Calculated properties

Q: What does r²SCAN give for the metal atom (of those within 4 Å) whose 1s level changes most at an O vacancy (charge +2) in amorphous Ga-Zn oxide (Ga:Zn = 1:1) (remark: such values missed their lab check; a learned potential made the glass; some sites include a lasting rearrangement of the glass)?
A: The ⁶⁷Zn nuclear quadrupole coupling constant C_Q (mean absolute value, 6 sites with Zn in that position) is 38.7 MHz, the lower end of the range of ⁶⁷Zn C_Q magnitudes across 6 sites occupied by zinc is 15.6 MHz, the unsigned ⁶⁷Zn QCC (C_Q), max. over 6 Zn sites is 55.6 MHz, the 1σ spread in the magnitude of C_Q(⁶⁷Zn) across 6 Zn sites is 16.9 MHz, the size of the quadrupole coupling C_Q of ⁶⁷Zn (mean over the 3 sites where it's bonded to 3 O) is 53.4 MHz and the size of the quadrupole coupling C_Q of ⁶⁷Zn (mean over the 3 sites where it's bonded to 4 O) is 24.1 MHz.

Q: What does HSE06 on r2SCAN geometries give for a metal with a share of the trapped electrons at an O vacancy (charge 0) in InGaZnO4 in the amorphous state (remark: such values missed their lab check; a learned potential made the glass; some sites may ionize in a larger cell; some sites include a lasting rearrangement of the glass)?
A: The ⁶⁷Zn nuclear quadrupole coupling constant C_Q (mean absolute value, 23 sites with Zn in that position) is 22.2 MHz, the lower end of the range of ⁶⁷Zn C_Q magnitudes across 23 sites occupied by zinc is 9.5 MHz, the unsigned ⁶⁷Zn QCC (C_Q), max. over 23 Zn sites is 51.1 MHz, the 1σ spread in the magnitude of C_Q(⁶⁷Zn) across 23 Zn sites is 10.6 MHz, the size of the quadrupole coupling C_Q of ⁶⁷Zn (mean over the 3 sites where it's bonded to 2 O) is 38.8 MHz and the size of the quadrupole coupling C_Q of ⁶⁷Zn (mean over the 17 sites where it's bonded to 3 O) is 21.0 MHz.

Task: estimate the r²SCAN result for a metal with a share of the trapped electrons at an O vacancy (charge 0) in a-In–Ga–Zn–O with cation ratio In:Ga:Zn = 1:3:6 (remark: such values missed their lab check; a learned potential made the glass; some sites include a lasting rearrangement of the glass).
Answer: ⁶⁷Zn nuclear quadrupole coupling constant C_Q (mean absolute value, 8 sites with Zn in that position) 19.0 MHz, lower end of the range of ⁶⁷Zn C_Q magnitudes across 8 sites occupied by zinc 12.9 MHz, unsigned ⁶⁷Zn QCC (C_Q), max. over 8 Zn sites 27.5 MHz and 1σ spread in the magnitude of C_Q(⁶⁷Zn) across 8 Zn sites 5.2 MHz

Task: estimate the HSE06 on r2SCAN geometries result for a metal with a share of the trapped electrons at an O vacancy holding one H (charge -1; with two electrons trapped on metals) in a-In–Ga–Zn–O with cation ratio In:Ga:Zn = 4:2:3 (remark: such values missed their lab check; a learned potential made the glass; most sites may ionize in a larger cell; most sites are probably less stable than at charge +1).
Answer: ⁶⁷Zn nuclear quadrupole coupling constant C_Q (mean absolute value, 4 sites with Zn in that position) 18.0 MHz, lower end of the range of ⁶⁷Zn C_Q magnitudes across 4 sites occupied by zinc 13.5 MHz, unsigned ⁶⁷Zn QCC (C_Q), max. over 4 Zn sites 27.3 MHz and 1σ spread in the magnitude of C_Q(⁶⁷Zn) across 4 Zn sites 6.3 MHz

Task: estimate the LAK on r2SCAN geometries result for a metal with a share of the trapped electrons at interstitial H (charge -1; with two electrons trapped on metals) in amorphous In-Ga-Zn oxide (In:Ga:Zn = 1:1:2) (remark: such values missed their lab check; a learned potential made the glass; some sites may ionize in a larger cell; some sites include a lasting rearrangement of the glass; most sites are probably less stable than at charge +1).
Answer: ⁶⁷Zn nuclear quadrupole coupling constant C_Q (mean absolute value, 8 sites with Zn in that position) 21.5 MHz, lower end of the range of ⁶⁷Zn C_Q magnitudes across 8 sites occupied by zinc 12.4 MHz, unsigned ⁶⁷Zn QCC (C_Q), max. over 8 Zn sites 30.5 MHz and 1σ spread in the magnitude of C_Q(⁶⁷Zn) across 8 Zn sites 5.8 MHz

Q: What does HSE06 on r2SCAN geometries give for a metal with a share of the trapped electrons at an O vacancy (charge 0) in amorphous In-Ga-Zn oxide (In:Ga:Zn = 2:1:2) (remark: such values missed their lab check; a learned potential made the glass; some sites may ionize in a larger cell)?
A: The ⁶⁷Zn nuclear quadrupole coupling constant C_Q (mean absolute value, 7 sites with Zn in that position) is 23.3 MHz, the lower end of the range of ⁶⁷Zn C_Q magnitudes across 7 sites occupied by zinc is 15.2 MHz, the unsigned ⁶⁷Zn QCC (C_Q), max. over 7 Zn sites is 37.0 MHz, the 1σ spread in the magnitude of C_Q(⁶⁷Zn) across 7 Zn sites is 7.3 MHz, the site-averaged magnitude of the ⁷¹Ga NMR quadrupolar coupling C_Q (11 such Ga sites) is 19.8 MHz and the lower end of the range of unsigned ⁷¹Ga quadrupole couplings C_Q at 11 such gallium sites is 12.1 MHz.

Task: estimate the LAK on r2SCAN geometries result for a metal with a share of the trapped electrons at interstitial H (charge -1; with two electrons trapped on metals) in a-In–Ga–Zn–O with cation ratio In:Ga:Zn = 5:1:6 (remark: such values missed their lab check; a learned potential made the glass; most sites may ionize in a larger cell; some sites aren't minima in HSE06; most sites include a lasting rearrangement of the glass; most sites are probably less stable than at charge +1).
Answer: ⁶⁷Zn nuclear quadrupole coupling constant C_Q (mean absolute value, 7 sites with Zn in that position) 16.1 MHz, lower end of the range of ⁶⁷Zn C_Q magnitudes across 7 sites occupied by zinc 10.1 MHz, unsigned ⁶⁷Zn QCC (C_Q), max. over 7 Zn sites 23.7 MHz and 1σ spread in the magnitude of C_Q(⁶⁷Zn) across 7 Zn sites 4.9 MHz

Task: estimate the HSE06 on r2SCAN geometries result for the nearest metal to an H on metal at an O vacancy holding one H (charge +1) in a-In–Ga–Zn–O with cation ratio In:Ga:Zn = 1:1:4 (remark: such values missed their lab check; a learned potential made the glass; some sites include a lasting rearrangement of the glass).
Answer: ⁶⁷Zn nuclear quadrupole coupling constant C_Q (mean absolute value, 6 sites with Zn in that position) 19.2 MHz, lower end of the range of ⁶⁷Zn C_Q magnitudes across 6 sites occupied by zinc 6.1 MHz, unsigned ⁶⁷Zn QCC (C_Q), max. over 6 Zn sites 35.6 MHz, 1σ spread in the magnitude of C_Q(⁶⁷Zn) across 6 Zn sites 9.9 MHz, site-averaged magnitude of the ⁷¹Ga NMR quadrupolar coupling C_Q (5 such Ga sites) 21.7 MHz and lower end of the range of unsigned ⁷¹Ga quadrupole couplings C_Q at 5 such gallium sites 10.6 MHz

Task: estimate the HSE06 on r2SCAN geometries result for the metal atom (of those within 4 Å) whose 1s level changes most at interstitial H (charge +1) in amorphous In-Ga-Zn oxide (In:Ga:Zn = 1:3:2) (remark: such values missed their lab check; a learned potential made the glass).
Answer: ⁶⁷Zn nuclear quadrupole coupling constant C_Q (mean absolute value, 10 sites with Zn in that position) 32.6 MHz, lower end of the range of ⁶⁷Zn C_Q magnitudes across 10 sites occupied by zinc 18.7 MHz, unsigned ⁶⁷Zn QCC (C_Q), max. over 10 Zn sites 52.5 MHz, 1σ spread in the magnitude of C_Q(⁶⁷Zn) across 10 Zn sites 11.3 MHz, site-averaged magnitude of the ⁷¹Ga NMR quadrupolar coupling C_Q (8 such Ga sites) 18.4 MHz and lower end of the range of unsigned ⁷¹Ga quadrupole couplings C_Q at 8 such gallium sites 5.9 MHz

Q: What does r²SCAN give for a metal with a share of the trapped electrons at an O vacancy holding one H (charge -1; with two electrons trapped on metals) in amorphous Ga-Zn oxide (Ga:Zn = 1:2) (remark: such values missed their lab check; a learned potential made the glass; some sites may ionize in a larger cell; some sites include a lasting rearrangement of the glass; most sites are probably less stable than at charge +1)?
A: The ⁶⁷Zn nuclear quadrupole coupling constant C_Q (mean absolute value, 6 sites with Zn in that position) is 22.9 MHz, the lower end of the range of ⁶⁷Zn C_Q magnitudes across 6 sites occupied by zinc is 13.1 MHz, the unsigned ⁶⁷Zn QCC (C_Q), max. over 6 Zn sites is 43.8 MHz and the 1σ spread in the magnitude of C_Q(⁶⁷Zn) across 6 Zn sites is 10.9 MHz.

Task: estimate the HSE06 on r2SCAN geometries result for the nearest metal to an H on metal at an O vacancy holding one H (charge +1) in amorphous In-Zn-O with In:Zn = 1:2 (remark: such values missed their lab check; a learned potential made the glass; some sites include a lasting rearrangement of the glass).
Answer: ⁶⁷Zn nuclear quadrupole coupling constant C_Q (mean absolute value, 5 sites with Zn in that position) 22.3 MHz, lower end of the range of ⁶⁷Zn C_Q magnitudes across 5 sites occupied by zinc 18.0 MHz, unsigned ⁶⁷Zn QCC (C_Q), max. over 5 Zn sites 27.9 MHz and 1σ spread in the magnitude of C_Q(⁶⁷Zn) across 5 Zn sites 4.5 MHz

Task: estimate the r²SCAN result for a metal with a share of the trapped electrons at an O vacancy holding one H (charge -1; with two electrons trapped on metals) in amorphous In-Zn oxide (In:Zn = 1:3) (remark: such values missed their lab check; a learned potential made the glass; most sites may ionize in a larger cell; some sites include a lasting rearrangement of the glass; most sites are probably less stable than at charge +1).
Answer: ⁶⁷Zn nuclear quadrupole coupling constant C_Q (mean absolute value, 10 sites with Zn in that position) 27.8 MHz, lower end of the range of ⁶⁷Zn C_Q magnitudes across 10 sites occupied by zinc 14.5 MHz, unsigned ⁶⁷Zn QCC (C_Q), max. over 10 Zn sites 44.2 MHz, 1σ spread in the magnitude of C_Q(⁶⁷Zn) across 10 Zn sites 11.4 MHz, size of the quadrupole coupling C_Q of ⁶⁷Zn (mean over the 4 sites where it's bonded to 2 O) 40.0 MHz and size of the quadrupole coupling C_Q of ⁶⁷Zn (mean over the 6 sites where it's bonded to 3 O) 19.6 MHz